CCSD(T)//PBE0-D3(BJ) predicts that the gas-phase reaction YCp2(tBu) → YCp2 + tBu (remark: not checked against measurements; the program warned about an electronic state) has an enthalpy of bond dissociation at 298 K of 249.2 kJ mol⁻¹. r²SCAN on r²SCAN+rVV10 geometries gives a C atom (bonded to H, 2 C and Ru; the lower in binding energy of 2 such; one of 4 alike) of gaseous bis(ethylcyclopentadienyl)ruthenium (Ru(EtCp)2) (isolated molecule) a ground-state partial charge on C from Bader analysis of -0.08 e and a Bader charge of C with the core hole (hole charge included) of -1.23 e. harmonic transition-state theory on optB88-vdW//rev-vdW-DF2 gives the reaction SiCl2I2* → SiClI2* + Cl* on Si-terminated C54-TiSi2(111) (remark: the same calculation in rev-vdW-DF2 missed its lab check on barriers) a log10 of the forward rate constant in s⁻¹ at 200 °C of 5.2, a log10 of the forward rate constant in s⁻¹ at 300 °C of 6.5, a log10 of the forward rate constant in s⁻¹ at 400 °C of 7.4, a base-10 logarithm of the per-site reverse rate constant in s⁻¹ at 300 °C and unit coverages of -1.3 and a reactive sticking coefficient at 300 °C (log10) of -5.1. RPBE//rev-vdW-DF2 gives the N2H4/Rh(111) adsorption system (remark: the same calculation in rev-vdW-DF2 missed its lab check) an adsorption energy (negative values indicate binding) of -0.60 eV and a formation energy referenced to gas-phase NH3 and H2 of 1.41 eV. HSE06 on r²SCAN geometries gives an In atom (neighbours O at 2.12, 2.15, 2.17, 2.20 and 2.23 Å; nearest metal Zn at 3.17 Å; 4.34 Å from the defect) at interstitial H (charge 0; as H on metal; nearest metals Zn at 1.7 Å, Ga at 2.0 Å, Zn at 3.3 Å, Zn at 3.7 Å and In at 3.7 Å) in low-density amorphous structure of InGaZnO4 at 4.75 grams per cubic centimetre (remark: a learned potential made the glass; the structure isn't a minimum in HSE06; this method's Ga and In couplings were 30 to 70% too small in two measured radicals; the isotropic part lacks core polarization; this form is never the stable one in HSE06) an isotropic hyperfine interaction with the indium-115 nucleus of -47.6 MHz, a ¹¹⁵In A-tensor principal value (smallest by absolute value) of -46.4 MHz, a middle eigenvalue of the In-115 hyperfine matrix (ordered by magnitude) of -48.2 MHz and a principal value of A(¹¹⁵In) with the largest magnitude of -48.3 MHz. harmonic transition-state theory on RPBE//rev-vdW-DF2 predicts that the surface reaction SiCl3OC(CH3)(CHC(CH3)(O))(ads) → SiCl2OC(CH3)(CHC(CH3)(O))(ads) + Cl(ads) on CsCl-type RuSi(110) with Ru/Si termination (remark: a lower, chelated state may have been missed; the reactant is unbound in this method, so this means little) has a log10 of the forward rate constant in s⁻¹ at 200 °C of -0.1, a log10 of the forward rate constant in s⁻¹ at 300 °C of 2.1 and a log10 of the forward rate constant in s⁻¹ at 400 °C of 3.6. r²SCAN-D4/SMD//B3LYP-D4 with no outer waters predicts that the aqueous conversion of [Hg(C2H7NO)(H2O)3]²⁺ (roughly trigonal bipyramidal, singlet, ligand bound by 1 alcohol OH and 1 amine N, protonated at coordinated alcohol O) to [Hg(C2H7NO)(H2O)4]²⁺ (square pyramidal, singlet, ligand bound by 1 amine N, protonated at alcohol O) (balanced by liquid water; ligand, in any protonation state: ethanolamine) (remark: not checked against measurements) has a standard-state Gibbs free energy change (25 °C) of 6.5 kJ mol⁻¹. PBE0-D3(BJ)//ωB97X-D3(BJ) predicts that the gas-phase ion-pair dissociation e⁻ + MoSF3 → MoSF2⁺ + F⁻ + e⁻ (remark: not checked against measurements) has a thermochemical onset at 0 K of 10.32 eV. r²SCAN gives a sodium substitutional on hafnium in baddeleyite-type HfO2 (overall spin moment 1 μB when the defect charge is 0, 0 μB when it is -1, metastable arrangement when it is 0) (remark: the host also self-traps holes; from an extrapolated curve; such barriers missed their lab check, and real ones can be far lower) a classical hole capture barrier at charge -1 from the configuration coordinate diagram of 0.13 eV and a Marcus activation energy for hole capture by the defect in charge state -1 of 0.15 eV. r²SCAN on r²SCAN+rVV10 geometries gives an O atom (in C4O4W; bonded to C, and to Ru of the surface; O-C 1.19 Å, O-surface Ru 2.29 Å) of reacted W(CO)6 (split into C4O4W (on Al and Ru) and 2 × CO (on Ru)) on bare, unpassivated (110) RuAl (adsorption density 1.00 nm⁻²) (remark: other products may be lower) a ground-state partial charge on O from Bader analysis of -1.19 e, a Bader charge of O with the core hole (hole charge included) of -0.76 e and a Bader electron gain ΔN of the adsorbate in response to core ionization (overestimates the transferred charge) of 0.79. r²SCAN+rVV10 predicts that the removal of one surface atom as SiCl3(g) on Si(100)-(2×1):H (one H on each dimer atom) after adsorbing 5.1 HCl per nm² (surface area of 1.18 nm² per cell) (remark: not checked against measurements; a rebuilt layer, which a real surface needn't reach; an upper bound) has a removal energy of the most easily removed site found, with surface species providing any ligands of 3.10 eV. r²SCAN-D4//PBE0-D3(BJ) predicts that the gas-phase reaction CH3NCHC(CH2)OH → CH3NCHCCH + H2O (remark: the same calculation in ωB97M-V missed its lab check on main-group barriers) has a ΔH‡ at 298 K for one step of 336.6 kJ mol⁻¹.